Computed values

Q: What does HISS give for a Si dangling bond (backed by three C) with B in place of the Si near the interface of SiO2 on the polar faces of 4H-SiC (model 3) (0.7 Å into the 4H-SiC from its (0001) silicon-face interface with SiO2 (interface 1)) (remark: one site in one model; not checked against measurements)?
A: The passivation reaction energy (negative if exothermic) exchanging atoms with α-rhombohedral B and Si (Fermi level at mid-gap of 4H-SiC) is -0.26 eV.